First-principles data

Hg2Ho (P6/mmm) by r2SCAN → wavelength of the reflectance dip 430 nm, minimum reflectance of the dip 45 %
PtRhMnTa (Pmmm) by r2SCAN → shear modulus μ 105 GPa, tensile modulus 272 GPa, Poisson's ratio σ 0.30, ρ_calc 14.9 g cm⁻³, bulk modulus under hydrostatic loading 225 GPa, elastic anisotropy index Aᵁ 0.33